DFT results

| Crystal | Symmetry | System | Theory | Remark | Result | lab value |
|---|---|---|---|---|---|---|
| zirconium tin oxide (ZrSnO4) | P-3m1 | under biaxial strain of +0.75% in the (0001) plane | PBE+D3(BJ) | - | atomic volume 14.0 A^3/atom | - |
| niobium chromium nitride (NbCrN2) | P4/mmm | - | DFT-LDA | - | mean density of states in a window of roughly ±0.2 eV centred on EF 0.459 states/eV per atom; average electron speed at the Fermi level 5.861 10⁵ m/s; degree of spin polarisation around EF 0.51 %; highest spin moment of any atom 1.997 Bohr magnetons | - |
| magnesium iron fluoride (Mg3FeF8) | Cmmm | - | DFT (PBEsol) | - | atomic volume 11.3 A^3/atom | - |
| SeS | P2 | at 3 GPa | PET-OMat-S+D3(BJ) (machine-learned potential) | - | atomic volume 21.4 A^3/atom | - |
| PbZnSSe | R3m | - | WC | - | calculated band gap 0.39 eV | - |
| strontium lead zirconium oxide (SrPbZr2O6) | Pmm2 | under biaxial strain of +0.8% in the (010) plane | DFT (PBE) | - | maximum distance from O to its first-shell neighbors 2.128 Å; out-of-plane strain ε⊥ for the (010) orientation -0.522 % | - |
| Mn6IrPt intermetallic | P-6m2 | (0001)-plane biaxial strain: +1.5%, cell clamped out of plane | DFT (r2SCAN) | doubtful: it includes the strain energy of another functional's geometry | strain energy per atom 24.73 meV atom⁻¹ | - |
| Pd4GeGa | P-6m2 | - | DFT (PBEsol) | - | atomic volume 14.5 A^3/atom | - |
| hafnium sulfide (HfS2) | Fd-3m | - | DFT (PBE) | - | atomic volume 23.3 A^3/atom | - |
| zirconium carbide (ZrC) | F-43m | using the SnC cell parameters | r2SCAN0 | - | calculated band gap 1.64 eV | - |
| WMo3S6Se2 | Pmm2 | +3.6% shear strain between [100] and [001] | PET-MAD-S 1.6+D3(BJ) (machine-learned potential) | - | strain energy per atom 6.108 meV atom⁻¹; shear stress 2.994 GPa | - |
| hafnium tin selenide (HfSnSe4) | P2/m | - | DFT-LDA | - | atomic volume 24.3 A^3/atom | - |
| α-quartz SiO2 | P3_221 | (10-10)-plane biaxial strain: +2.4%, cell clamped out of plane | vdW-DF-cx | - | strain energy per atom 5.349 meV atom⁻¹; average in-plane stress (σxx + σyy)/2 (tensile > 0) 2.811 GPa | - |
| rubidium mercury bismuth fluoride (Rb2HgBiF6) | Fm-3m | - | DFT (PBEsol) | - | formation energy from the elements -2.20 eV/atom | - |
| V2W2CN3 | Pmm2 | - | DFT (r2SCAN) | doubtful: it includes the strain energy of another functional's geometry | formation energy from the elements -0.61 eV/atom | - |
| LaLuO3 | P3m1 | +1% biaxial strain in the (0001) plane | DFT-LDA | - | calculated band gap 3.94 eV | unstrained LaLuO3 (perovskite, Pnma): optical gap = 5.6 eV |
| As2Sb2SeTe5 | R3m | - | PBE+D3(BJ) | - | volumetric mass density 6.514 g/cm^3; mean nearest-neighbour distance 2.909 Å; lattice constant a 4.111 Å; lattice parameter c 58.02 Å; average of the 6 shortest interatomic distances from the As site 2.879 Å | - |
| Ni4TiSiO8 | F-43m | -0.8% axial strain in the [001] direction | DFT (PBEsol) | - | magnetic moment 0.57 μB/atom | - |
| bismuth iron aluminum oxide (Bi2FeAlO6) | P4/mmm | at 3 GPa | DFT (PBE) | - | lattice constant a 3.786 Å; lattice parameter c 7.668 Å; volumetric mass density 9.015 g/cm^3; mean nearest-neighbour distance 2.048 Å; min. Al–1NN distance 1.885 Å; maximum distance from Al to its first-shell neighbors 1.893 Å | - |
| tungsten sulfide (WS3) | Pm-3m | - | rVV10 | - | mean density of states in a window of roughly ±0.2 eV centred on EF 0.671 states/eV per atom; average electron speed at the Fermi level 5.015 10⁵ m/s | - |
| ordered LaMg1.5Cd2.5 | Amm2 | - | DFT (r2SCAN) | - | mean density of states in a window of roughly ±0.2 eV centred on EF 0.610 states/eV per atom | - |
| GaAs | P63/mmc | - | PBE+D3(BJ) | - | lowest Γ-point phonon frequency excluding acoustic modes (imaginary reported as negative) 95.05 cm⁻¹ | - |
| ordered Hf0.5Zr0.5NbO4 | Pmm2 | under biaxial strain of +2.25% in the (001) plane | MACE-MPA-0 (machine-learned potential) | - | atomic volume 11.6 A^3/atom | - |
| ordered Rb0.5K0.5ZnF3 | P4/mmm | - | SevenNet-l3i5 (machine-learned potential) | - | lowest Γ-point phonon frequency excluding acoustic modes (imaginary reported as negative) 88.64 cm⁻¹ | - |